Simulation summary

crystal & symmetry & functional & calculated band-gap energy reduced by the depth of the small hole polaron level [eV] \\
\hline
rhombohedral RbSbO3 & R-3 & derived from HSE06, and from the study of self-trapping (r2SCAN+rVV10, with the carrier's self-interaction removed) & 1.71 \\